At the PBE+U level, HfMoO5 (Pmc21) shows a CBM effective mass of 2.06 m0.